Relaxed structures from a DFT study of O on Se's site next to a vacancy of W in WSe2 (P63/mmc); 2H polytype, at the measured lattice

They can include metastable forms, forms that only their symmetry keeps from distorting, and reference structures, such as a clean host or a free molecule. Many lattices were held, and may come from another functional. Learned potentials proposed many of the starting structures, and made any amorphous part.

A supercell with the defect (1 O, 47 Se and 23 W atoms, charge -2), relaxed in r2SCAN:
71
Lattice="-9.846 5.6846 0 -9.846 -5.6846 0 3.282 0 12.96" pbc="T T T"
Se -8.196 -4.732 1.57
Se -13.122 -1.888 1.584
Se -9.836 -1.889 1.58
Se -6.557 -1.889 1.585
Se -3.28 -1.891 1.583
Se -14.756 0.955 1.58
Se -11.479 0.954 1.578
Se -8.198 0.955 1.575
Se -4.914 0.955 1.585
Se -1.636 0.961 1.58
Se -9.838 3.795 1.573
Se -6.557 3.796 1.571
W -9.834 -3.785 3.249
W -6.555 -3.788 3.248
W -14.763 -0.941 3.25
W -11.478 -0.941 3.249
W -8.195 -0.937 3.25
W -1.632 -0.938 3.243
W -9.833 1.901 3.246
W -8.193 4.744 3.238
W -4.915 -0.94 3.253
W -13.119 1.899 3.254
W -6.557 1.904 3.251
W -3.273 1.905 3.254
Se -8.197 -4.74 4.916
Se -13.125 -1.883 4.924
Se -9.837 -1.89 4.914
Se -6.557 -1.894 4.918
Se -3.272 -1.887 4.916
Se -14.762 0.949 4.923
Se -11.472 0.954 4.918
Se -8.196 0.957 4.923
Se -4.92 0.957 4.923
Se -1.632 0.953 4.916
Se -9.833 3.801 4.91
Se -6.562 3.799 4.92
Se -8.193 -0.99 8.007
Se -4.929 -0.973 8.042
Se -11.457 -0.917 8.033
Se -13.083 1.9 8.015
Se -3.28 1.908 8.029
Se -6.608 -3.929 8.086
Se -9.854 -3.812 8.059
Se -14.812 -0.965 8.094
Se -1.636 -0.921 8.051
Se -6.563 1.93 8.087
Se -9.729 2.028 8.105
O -8.462 4.888 8.71
W -13.114 -1.89 9.696
W -9.832 -1.878 9.695
W -6.586 -1.943 9.691
W -3.283 -1.916 9.698
W -14.68 0.907 9.703
W -8.099 0.875 9.698
W -11.45 0.986 9.694
W -4.897 0.957 9.694
W -1.668 0.963 9.726
W -8.3 -4.833 9.762
W -9.816 3.983 9.77
Se -6.569 -3.861 11.338
Se -14.783 -0.955 11.327
Se -4.938 -0.968 11.344
Se -6.558 1.904 11.324
Se -9.759 1.961 11.319
Se -9.866 -3.748 11.383
Se -8.188 -0.989 11.38
Se -11.458 -0.915 11.356
Se -1.701 -0.934 11.398
Se -13.078 1.9 11.38
Se -3.305 1.92 11.38
Se -8.324 4.81 11.577

A supercell with the defect (1 O, 47 Se and 23 W atoms, charge -2), relaxed in HSE06:
71
Lattice="-9.846 5.6846 0 -9.846 -5.6846 0 3.282 0 12.96" pbc="T T T"
Se -8.193 -4.734 1.584
Se -13.119 -1.891 1.596
Se -9.834 -1.892 1.592
Se -6.554 -1.891 1.596
Se -3.277 -1.895 1.595
Se -14.754 0.952 1.592
Se -11.476 0.951 1.589
Se -8.195 0.953 1.587
Se -4.911 0.953 1.597
Se -1.631 0.958 1.593
Se -9.835 3.794 1.584
Se -6.553 3.794 1.585
W -9.831 -3.787 3.249
W -6.552 -3.789 3.248
W -14.76 -0.943 3.25
W -11.476 -0.943 3.249
W -8.193 -0.939 3.249
W -1.629 -0.941 3.242
W -9.831 1.899 3.244
W -8.191 4.742 3.239
W -4.912 -0.943 3.252
W -13.116 1.897 3.253
W -6.554 1.902 3.25
W -3.269 1.902 3.254
Se -8.193 -4.741 4.903
Se -13.122 -1.886 4.911
Se -9.834 -1.891 4.902
Se -6.554 -1.895 4.905
Se -3.268 -1.889 4.903
Se -14.759 0.947 4.91
Se -11.469 0.952 4.904
Se -8.193 0.955 4.908
Se -4.916 0.954 4.909
Se -1.627 0.95 4.903
Se -9.831 3.797 4.897
Se -6.558 3.796 4.908
Se -8.193 -0.996 8.017
Se -11.456 -0.916 8.049
Se -13.076 1.905 8.023
Se -3.281 1.906 8.04
Se -6.611 -3.934 8.104
Se -9.865 -3.805 8.071
Se -14.791 -0.956 8.104
Se -4.93 -0.978 8.054
Se -1.645 -0.915 8.065
Se -6.559 1.91 8.095
Se -9.729 2.027 8.118
O -8.485 4.899 8.722
W -13.107 -1.898 9.697
W -9.83 -1.876 9.697
W -6.588 -1.945 9.692
W -3.285 -1.917 9.699
W -14.664 0.911 9.702
W -8.101 0.867 9.697
W -11.448 0.991 9.695
W -4.891 0.95 9.693
W -1.674 0.968 9.729
W -8.321 -4.828 9.765
W -9.831 3.985 9.768
Se -6.572 -3.87 11.32
Se -4.94 -0.972 11.334
Se -14.773 -0.947 11.309
Se -11.458 -0.913 11.343
Se -6.558 1.902 11.301
Se -9.754 1.964 11.306
Se -9.876 -3.74 11.377
Se -8.188 -0.993 11.37
Se -1.709 -0.932 11.388
Se -13.072 1.903 11.372
Se -3.309 1.92 11.373
Se -8.357 4.828 11.575

A supercell with the defect (1 O, 47 Se and 23 W atoms, charge -2), relaxed in PBEsol:
71
Lattice="-9.846 5.6846 0 -9.846 -5.6846 0 3.282 0 12.96" pbc="T T T"
Se -8.193 -4.73 1.564
Se -13.118 -1.888 1.578
Se -9.834 -1.888 1.575
Se -6.555 -1.887 1.579
Se -3.277 -1.89 1.575
Se -14.753 0.956 1.573
Se -11.476 0.954 1.572
Se -8.196 0.956 1.568
Se -4.91 0.956 1.579
Se -1.634 0.961 1.572
Se -9.837 3.795 1.567
Se -6.555 3.797 1.564
W -9.832 -3.784 3.246
W -6.551 -3.786 3.244
W -14.759 -0.94 3.246
W -11.476 -0.941 3.248
W -8.193 -0.935 3.248
W -1.631 -0.936 3.24
W -9.83 1.901 3.243
W -6.554 1.904 3.247
W -8.191 4.745 3.235
W -4.912 -0.94 3.25
W -13.117 1.9 3.252
W -3.269 1.905 3.252
Se -8.194 -4.737 4.913
Se -13.123 -1.882 4.927
Se -9.834 -1.89 4.916
Se -6.555 -1.892 4.919
Se -3.269 -1.886 4.918
Se -14.76 0.948 4.925
Se -11.47 0.955 4.919
Se -8.192 0.959 4.925
Se -4.918 0.957 4.925
Se -1.628 0.953 4.918
Se -9.832 3.801 4.908
Se -6.558 3.799 4.918
Se -8.198 -0.992 8.005
Se -4.929 -0.975 8.041
Se -11.453 -0.915 8.028
Se -13.089 1.898 8.016
Se -3.273 1.906 8.024
Se -6.608 -3.914 8.083
Se -9.853 -3.812 8.064
Se -14.801 -0.967 8.082
Se -1.642 -0.924 8.054
Se -6.557 1.914 8.074
Se -9.736 2.025 8.112
O -8.459 4.888 8.729
W -13.108 -1.887 9.692
W -9.836 -1.878 9.7
W -6.589 -1.939 9.695
W -3.287 -1.917 9.703
W -14.695 0.913 9.704
W -8.104 0.87 9.699
W -11.455 0.981 9.699
W -4.891 0.955 9.689
W -1.67 0.962 9.731
W -8.29 -4.825 9.768
W -9.821 3.988 9.777
Se -14.805 -0.973 11.311
Se -4.94 -0.96 11.35
Se -6.559 1.921 11.311
Se -9.762 1.96 11.323
Se -6.569 -3.85 11.35
Se -9.866 -3.749 11.392
Se -8.193 -0.987 11.388
Se -11.462 -0.918 11.365
Se -1.708 -0.935 11.409
Se -13.088 1.896 11.386
Se -3.307 1.924 11.385
Se -8.334 4.816 11.599

A supercell with the defect (1 O, 47 Se and 23 W atoms, charge -2), relaxed in RPBE:
71
Lattice="-9.846 5.6846 0 -9.846 -5.6846 0 3.282 0 12.96" pbc="T T T"
Se -8.196 -4.732 1.547
Se -6.559 3.799 1.548
Se -13.121 -1.887 1.561
Se -9.837 -1.89 1.558
Se -6.558 -1.888 1.561
Se -3.278 -1.89 1.558
Se -14.757 0.955 1.555
Se -11.478 0.956 1.555
Se -8.2 0.958 1.551
Se -4.914 0.957 1.562
Se -1.636 0.96 1.558
Se -9.839 3.795 1.551
W -6.555 -3.787 3.249
W -1.631 -0.937 3.246
W -9.831 1.903 3.248
W -8.193 4.745 3.241
W -9.833 -3.785 3.251
W -14.763 -0.94 3.25
W -11.478 -0.94 3.251
W -8.195 -0.935 3.25
W -4.914 -0.939 3.253
W -13.119 1.9 3.255
W -6.557 1.906 3.252
W -3.271 1.906 3.256
Se -8.196 -4.739 4.943
Se -13.126 -1.881 4.95
Se -9.836 -1.889 4.939
Se -6.556 -1.892 4.941
Se -3.272 -1.886 4.941
Se -14.761 0.948 4.948
Se -11.471 0.956 4.943
Se -8.193 0.959 4.949
Se -4.921 0.958 4.948
Se -1.63 0.955 4.942
Se -9.832 3.802 4.938
Se -6.561 3.801 4.948
Se -9.847 -3.814 8.038
Se -8.196 -0.983 7.984
Se -4.93 -0.966 8.02
Se -11.461 -0.923 8.007
Se -1.636 -0.926 8.025
Se -13.091 1.898 7.99
Se -3.276 1.906 8.001
Se -6.603 -3.91 8.055
Se -14.829 -0.977 8.074
Se -6.562 1.95 8.073
Se -9.738 2.018 8.083
O -8.434 4.873 8.693
W -13.117 -1.893 9.693
W -9.834 -1.879 9.696
W -6.588 -1.935 9.692
W -3.284 -1.916 9.697
W -14.695 0.911 9.7
W -8.104 0.878 9.7
W -11.458 0.98 9.693
W -4.892 0.962 9.693
W -1.667 0.961 9.724
W -8.279 -4.831 9.755
W -9.81 3.976 9.763
Se -14.812 -0.971 11.332
Se -6.556 1.922 11.34
Se -9.767 1.958 11.339
Se -9.857 -3.757 11.402
Se -6.568 -3.849 11.363
Se -8.192 -0.983 11.406
Se -4.936 -0.96 11.368
Se -11.464 -0.921 11.38
Se -1.695 -0.938 11.417
Se -13.088 1.897 11.402
Se -3.299 1.921 11.406
Se -8.312 4.802 11.595
